Formula  Space group  Case  Method  Remark  Result
(100) intermetallic CoNi2 surface  C2/c, No. 15  film 8.0 angstroms in thickness  HSE06  -  density of states within about 0.2 eV of the Fermi energy 0.237 states/eV per atom; spin polarization near the Fermi level -27.53 %; maximum local spin moment 2.128 μB
(110) intermetallic CaSc4Ga5 surface  P4/mmm, No. 123  film 7.1 angstroms in thickness  r2SCAN  doubtful  density of states within about 0.2 eV of the Fermi energy 0.763 states/eV per atom
titanium rhodium carbide (Ti2RhC)  R-3m, No. 166  (11-20) face, film 5.9 angstroms in thickness  HSE06  -  density of states within about 0.2 eV of the Fermi energy 0.336 states/eV per atom
intermetallic PtNi2Cu3  P-6m2, No. 187  -  PBEsol  -  density of states within about 0.2 eV of the Fermi energy 0.784 states/eV per atom; VRH shear modulus G 79.12 GPa; aggregate Young's modulus Y (VRH) 210.5 GPa; elastic stiffness constant C11 358.8 GPa; elastic stiffness constant C12 164.4 GPa; elastic stiffness constant C13 119.7 GPa
(110) intermetallic HfPtCuIn surface  F-43m, No. 216  film 9.1 angstroms in thickness  r2SCAN  doubtful  density of states within about 0.2 eV of the Fermi energy 0.487 states/eV per atom
Co5Pt6Ni  Immm  (001) surface, 5.6 Å film  r2SCAN  -  density of states within about 0.2 eV of the Fermi energy 0.753 states/eV per atom; spin polarization near the Fermi level -55.98 %; maximum local spin moment 2.245 μB
tantalum copper germanide (TaCuGe)  Pnma, No. 62  (001) face, film 3.7 angstroms in thickness  HSE12s+SOC  -  density of states within about 0.2 eV of the Fermi energy 0.558 states/eV per atom
iridium rhodium germanide (IrRhGe4)  I4_1/amd, No. 141  (110) face, film 8.3 angstroms in thickness  r²SCAN+SOC  -  density of states within about 0.2 eV of the Fermi energy 0.489 states/eV per atom
intermetallic Ti2NiAl3  -  slab cut parallel to the (10-10) plane, ≈9-Å-thick layer with the outermost Al substituted by Cu, indices in the ordered crystal's lattice basis  PBEsol  -  density of states within about 0.2 eV of the Fermi energy 0.957 states/eV per atom; spin polarization near the Fermi level -9.39 %; maximum local spin moment 0.461 μB
chromium nitride (Cr3N2)  R-3c, No. 167  (0001) face, film 7.1 angstroms in thickness  vdW-DF-C09  -  density of states within about 0.2 eV of the Fermi energy 0.939 states/eV per atom
yttrium cobalt germanide (YCoGe2)  Cmcm, No. 63  (100) face, film 8.2 angstroms in thickness  HSE06  -  density of states within about 0.2 eV of the Fermi energy 0.525 states/eV per atom
(110) intermetallic Ti3Fe2Pd surface  P4/mmm, No. 123  film 6.1 angstroms in thickness  r2SCAN  -  density of states within about 0.2 eV of the Fermi energy 0.861 states/eV per atom
Ta5W  P4/mmm  (110) surface, 9.2 Å film  vdW-DF3-opt1  doubtful  density of states within about 0.2 eV of the Fermi energy 1.026 states/eV per atom
TiAgIn  P63/mmc  (11-20) surface, 7.0 Å film  PBEsol  -  density of states within about 0.2 eV of the Fermi energy 0.989 states/eV per atom
Co3Pt4Cu  P4/mmm  (110) surface, 5.7 Å film  optB88-vdW  -  density of states within about 0.2 eV of the Fermi energy 1.457 states/eV per atom; spin polarization near the Fermi level -63.55 %; maximum local spin moment 2.069 μB
nickel aluminum phosphide (NiAlP)  -  slab cut parallel to the (110) plane, ≈12-Å-thick layer with the outermost Al substituted by In, indices in the ordered crystal's lattice basis  r2SCAN  -  density of states within about 0.2 eV of the Fermi energy 0.355 states/eV per atom
Pt3GeBi5  -  slab cut parallel to the (10-10) plane, with a thickness of about 11 Å, orientation given in the ordered crystal's own axes  TASK  -  density of states within about 0.2 eV of the Fermi energy 0.489 states/eV per atom
intermetallic MnCo  Pmma, No. 51  -  PBEsol  -  density of states within about 0.2 eV of the Fermi energy 0.971 states/eV per atom; Fermi velocity averaged over the Fermi surface 2.808 10⁵ m/s
(100) intermetallic LaAg2Sn2 surface  I4/mmm, No. 139  film 6.8 angstroms in thickness  r²SCAN+SOC  doubtful  density of states within about 0.2 eV of the Fermi energy 0.484 states/eV per atom
Sc3NiGa3Ge2  P-62m  (10-10) surface, 22.9 Å film  PBEsol  -  density of states within about 0.2 eV of the Fermi energy 0.448 states/eV per atom
(001) intermetallic Y6AuAg5 surface  P2/m, No. 10  film 7.6 angstroms in thickness  r2SCAN  doubtful  density of states within about 0.2 eV of the Fermi energy 0.920 states/eV per atom
scandium titanium tin nitride (ScTiSnN)  P6_3mc, No. 186  (10-10) face, film 13.7 angstroms in thickness  r2SCAN  -  density of states within about 0.2 eV of the Fermi energy 0.575 states/eV per atom
(111) Cu3Au-type CrPt3 surface  -  film 4.5 angstroms in thickness  HSE06  -  density of states within about 0.2 eV of the Fermi energy 0.562 states/eV per atom; spin polarization near the Fermi level 34.01 %; maximum local spin moment 3.541 μB
yttrium platinum silicide (Y2PtSi)  P2_1/m, No. 11  (001) face, film 14.6 angstroms in thickness  HSEsol+SOC  -  density of states within about 0.2 eV of the Fermi energy 0.239 states/eV per atom
(101) intermetallic Hf4NiSn surface  P4/mcc, No. 124  film 4.2 angstroms in thickness  r2SCAN  -  density of states within about 0.2 eV of the Fermi energy 0.835 states/eV per atom
scandium cobalt carbide (ScCoC2)  -  slab cut parallel to the (100) plane, thickness ≈ 12 Å  GAM  -  density of states within about 0.2 eV of the Fermi energy 0.284 states/eV per atom
(100) intermetallic PtPd5 surface  C2/m, No. 12  film 6.7 angstroms in thickness  optPBE-vdW  -  density of states within about 0.2 eV of the Fermi energy 2.393 states/eV per atom
titanium indium nitride (Ti6In2N)  Fm-3m, No. 225  (111) face, film 14.3 angstroms in thickness  r²SCAN+SOC  -  density of states within about 0.2 eV of the Fermi energy 1.182 states/eV per atom
(100) intermetallic ZrNbGa surface  I4/mmm, No. 139  film 7.6 angstroms in thickness  PBEsol  -  density of states within about 0.2 eV of the Fermi energy 1.026 states/eV per atom
TaMn2B4  Immm  (010) surface, 4.7 Å film  r2SCAN  -  density of states within about 0.2 eV of the Fermi energy 0.390 states/eV per atom; spin polarization near the Fermi level -21.62 %; maximum local spin moment 3.033 μB
(110) intermetallic Pd5Sn surface  C2/m, No. 12  film 10.8 angstroms in thickness  WC  -  density of states within about 0.2 eV of the Fermi energy 0.806 states/eV per atom
(110) intermetallic TiIrCoAl surface  P4mm, No. 99  film 10.6 angstroms in thickness  PBEsol  -  density of states within about 0.2 eV of the Fermi energy 0.423 states/eV per atom